Computed values

We ran LDA on AuZnAg2Rh2Y6Mg6 (space group No. 174) and found that its D(E) averaged from about 0.4 eV below to about 0.4 eV above E_F is 0.757 states/eV per atom.
When InSc2MgN (space group No. 123) is calculated with HSE12+SOC, the D(E) averaged from about 0.4 eV below to about 0.4 eV above E_F is 0.099 states/eV per atom.
When Co3Ni4Al7 (space group Pm) is calculated with HSE06, the D(E) averaged from about 0.4 eV below to about 0.4 eV above E_F is 0.318 states/eV per atom.
When Y on the Th site in CuThAsO (space group No. 129) (1-in-8 replacement) is calculated with BEEF-vdW, the D(E) averaged from about 0.4 eV below to about 0.4 eV above E_F is 0.133 states/eV per atom.
We ran HSE06 on Hg4KAs3 (space group No. 123) and found that its D(E) averaged from about 0.4 eV below to about 0.4 eV above E_F is 0.247 states/eV per atom.
When Sn3Pd2RhY3 (space group No. 157) is calculated with r2SCAN+SOC, the D(E) averaged from about 0.4 eV below to about 0.4 eV above E_F is 0.382 states/eV per atom.
When Fe3Co2Ga (space group C2/m) is calculated with AM05, the D(E) averaged from about 0.4 eV below to about 0.4 eV above E_F is 0.880 states/eV per atom, the degree of spin polarisation around E_F is -48.83 % and the maximum spin magnetic moment on a single atom is 2.520 μB.
When Ti2CN (space group No. 2) is calculated with r2SCAN, the D(E) averaged from about 0.4 eV below to about 0.4 eV above E_F is 0.308 states/eV per atom.